{"compound": "NbS₂Br₂", "space_group": "P1̄, No. 2", "system": "two-dimensional crystal, 2-layer stack", "method": "r²SCAN+D3(BJ)", "avg. NN distance rNN [Å]": 2.389, "geometric thickness (center to center of the outermost atoms) [Å]": 10.60, "average interlayer spacing [Å]": 6.545}